Computed values

Within WC, PtSb in P63/mmc (started as wurtzite) (remark: doubtful) is found to have a density of states N(E) averaged over approximately EF ± 0.2 eV of 0.623 states/eV per atom and a mean Fermi velocity ⟨vF⟩ of 6.976 10⁵ m/s. Pt2Ni2GeSi3 in Pm (+1.5% uniaxial strain along [100]) was studied in LDA, where its density of states N(E) averaged over approximately EF ± 0.2 eV equals 0.262 states/eV per atom. Ge2HfSi2Ti in C2 (at the lattice parameters of TiTaGe2Si2) was studied in PBE, where its density of states N(E) averaged over approximately EF ± 0.2 eV equals 0.337 states/eV per atom. Within TPSS, Ag2Cu3InSn2 in Pm is found to have a density of states N(E) averaged over approximately EF ± 0.2 eV of 0.341 states/eV per atom. CoFePd3Ni3 in P-4m2 was studied in revTPSS, where its density of states N(E) averaged over approximately EF ± 0.2 eV equals 0.959 states/eV per atom, its spin polarisation in the vicinity of the Fermi level equals -70.02 % and its largest atomic spin magnetic moment equals 3.053 Bohr magnetons. ZrCd3 in Pm-3m was studied in r²SCAN, where its density of states N(E) averaged over approximately EF ± 0.2 eV equals 0.763 states/eV per atom and its mean Fermi velocity ⟨vF⟩ equals 4.221 10⁵ m/s. Within SCAN, Fe2Au3Ni3 in P-4m2 is found to have a density of states N(E) averaged over approximately EF ± 0.2 eV of 0.838 states/eV per atom, a spin polarisation in the vicinity of the Fermi level of -68.25 % and a largest atomic spin magnetic moment of 3.359 Bohr magnetons. Cu2CdZnO4 in P4/mmm was studied in WC, where its density of states N(E) averaged over approximately EF ± 0.2 eV equals 0.489 states/eV per atom. Within PBEsol, MnFe2 in P-3m1 (-2% biaxial strain in the (0001) plane) is found to have a density of states N(E) averaged over approximately EF ± 0.2 eV of 1.171 states/eV per atom, a spin polarisation in the vicinity of the Fermi level of 50.48 %, a largest atomic spin magnetic moment of 2.052 Bohr magnetons and a mean in-plane stress σ∥ (positive = tensile) of -11.46 GPa. Ag3Cu3Bi2 in Pmm2 (+1.5% biaxial strain in the (001) plane) was studied in PBE, where its density of states N(E) averaged over approximately EF ± 0.2 eV equals 0.397 states/eV per atom, its strain energy equals 1.157 meV/atom and its mean in-plane stress σ∥ (positive = tensile) equals 0.462 GPa. Within LDA, BSn2Ta in P3m1 is found to have a density of states N(E) averaged over approximately EF ± 0.2 eV of 0.223 states/eV per atom and a mean Fermi velocity ⟨vF⟩ of 3.040 10⁵ m/s. Within LAK, AgAs2Sn2 in R-3m is found to have a density of states N(E) averaged over approximately EF ± 0.2 eV of 0.299 states/eV per atom. Within LDA (VWN), SiGe in P63/mmc is found to have a density of states N(E) averaged over approximately EF ± 0.2 eV of 0.348 states/eV per atom and a mean Fermi velocity ⟨vF⟩ of 11.69 10⁵ m/s. AgAlRe2 in P4/mmm was studied in PBEsol, where its density of states N(E) averaged over approximately EF ± 0.2 eV equals 0.853 states/eV per atom and its mean Fermi velocity ⟨vF⟩ equals 4.362 10⁵ m/s. WAlN2 in P3m1 (+2.4% biaxial strain in the (0001) plane, other dimensions held) was studied in PW91, where its density of states N(E) averaged over approximately EF ± 0.2 eV equals 0.715 states/eV per atom and its mean Fermi velocity ⟨vF⟩ equals 2.295 10⁵ m/s. Within PBEsol, Ag3Cu3In2 in Pmm2 (uniaxial [100] strain of -2%) is found to have a density of states N(E) averaged over approximately EF ± 0.2 eV of 0.298 states/eV per atom, a strain energy of 1.538 meV/atom and a σ (uniaxial, tension positive) of -1.372 GPa.